Compound  Space group  Method  DOS within ~0.4 eV of EF [states/eV per atom]
TaIrP  Pnma, orthorhombic  AM05  0.648